Calculated properties

With r2SCAN, we obtain for Zn2PtPd [No. 225] an interband part of Im ε(ω) at a photon energy of 0.5 eV of 63, an interband part of Im ε(ω) at a photon energy of 0.75 eV of 30, an interband part of Im ε(ω) at a photon energy of 1 eV of 13, an interband part of Im ε(ω) at a photon energy of 1.25 eV of 8.9, an interband part of Im ε(ω) at a photon energy of 1.5 eV of 8.4 and an interband part of Im ε(ω) at a photon energy of 2 eV of 9.9.
With r2SCAN, we obtain for ThCr2Si2-type Ni2BaAs2 an interband part of Im ε(ω) at a photon energy of 0.5 eV of 42, an interband part of Im ε(ω) at a photon energy of 0.75 eV of 22, an interband part of Im ε(ω) at a photon energy of 1 eV of 12, an interband part of Im ε(ω) at a photon energy of 1.25 eV of 8.0, an interband part of Im ε(ω) at a photon energy of 1.5 eV of 8.4 and an interband part of Im ε(ω) at a photon energy of 2 eV of 8.4.